ScYAsSb (R3m) was studied in DFT (PBEsol), where its density of states within about 0.2 eV of the Fermi level equals 0.175 states/eV per atom, its mean Fermi velocity equals 7.002 10⁵ m/s, its shear modulus (Hill average) equals 43.79 GPa, its Young's modulus (Hill average) equals 110.5 GPa, its elastic constant C11 equals 129.7 GPa and its elastic constant C12 equals 41.66 GPa.
Hf2Zr2NbN5 (R-3m) was studied in DFT (PBEsol) (remark: doubtful), where its density of states within about 0.2 eV of the Fermi level equals 0.363 states/eV per atom.
Within hybrid DFT (HSE06), Pd4Ag5 (Immm) (-3% (100) biaxial strain) is found to have a density of states within about 0.2 eV of the Fermi level of 0.227 states/eV per atom, an energy relative to the unstrained cell of 18.04 meV/atom and a mean in-plane stress, positive in tension of -5.832 GPa.
Within HSE12s, inverse Heusler Fe2CoSi (F-43m) (+3% (001) biaxial strain) (remark: doubtful: the run may have ended in a false, metastable or unconverged electronic or spin state) is found to have a density of states within about 0.2 eV of the Fermi level of 0.403 states/eV per atom, a spin polarisation near the Fermi level of -52.17 % and a largest spin moment on one atom of 3.202 μB.
SrCa3Cu4 (P3m1) was studied in HSEsol, where its density of states within about 0.2 eV of the Fermi level equals 0.435 states/eV per atom.
Within hybrid DFT (HSE06), Cu2O (P42/mnm) is found to have a density of states within about 0.2 eV of the Fermi level of 0.017 states/eV per atom.
GaN4 (C2/m) was studied in DFT (PBEsol), where its density of states within about 0.2 eV of the Fermi level equals 0.303 states/eV per atom.
Ni3AgSn3 (Cm) was studied in r2SCAN+rVV10, where its density of states within about 0.2 eV of the Fermi level equals 0.488 states/eV per atom.
Sr2Zn3Ge5 (P-4m2) was studied in DFT (r2SCAN) (remark: doubtful), where its density of states within about 0.2 eV of the Fermi level equals 0.314 states/eV per atom.
3R-TaS2 (R3m) (uniaxial strain ∥ [1-100]: +0.5%) was studied in r2SCAN+D3(BJ), where its density of states within about 0.2 eV of the Fermi level equals 0.751 states/eV per atom, its mean Fermi velocity equals 2.680 10⁵ m/s, its energy relative to the unstrained cell equals 0.271 meV/atom and its uniaxial stress, positive in tension equals 0.923 GPa.
Within WC, Pd2CuGa (P4/mmm) is found to have a density of states within about 0.2 eV of the Fermi level of 0.185 states/eV per atom and a mean Fermi velocity of 6.064 10⁵ m/s.
Within DFT (r2SCAN), β-MoGe2 (I4/mmm) (+3% uniaxial deformation along [100], cell otherwise fixed) is found to have a density of states within about 0.2 eV of the Fermi level of 0.167 states/eV per atom, a mean Fermi velocity of 3.864 10⁵ m/s, an energy relative to the unstrained cell of 13.15 meV/atom and a uniaxial stress, positive in tension of 9.278 GPa.
MgSn3S4 (R-3m) (on the lattice of MgPb3S4) was studied in DFT (PBEsol), where its density of states within about 0.2 eV of the Fermi level equals 0.033 states/eV per atom.
Nb2MoCu (P4/mmm) was studied in DFT (PBEsol), where its density of states within about 0.2 eV of the Fermi level equals 0.805 states/eV per atom and its mean Fermi velocity equals 3.619 10⁵ m/s.
Sr2PdCd (P4/mmm) was studied in vdW-DF2, where its density of states within about 0.2 eV of the Fermi level equals 0.634 states/eV per atom, its shear modulus (Hill average) equals 14.44 GPa, its Young's modulus (Hill average) equals 37.34 GPa, its elastic constant C11 equals 52.96 GPa, its elastic constant C12 equals 19.37 GPa and its elastic constant C13 equals 20.66 GPa.
infinite-layer LaNiO2 (at a pressure of 5 GPa) was studied in DFT (PBEsol), where its density of states within about 0.2 eV of the Fermi level equals 0.313 states/eV per atom, its mean Fermi velocity equals 4.937 10⁵ m/s, its spin polarisation near the Fermi level equals -7.43 % and its largest spin moment on one atom equals 0.109 μB.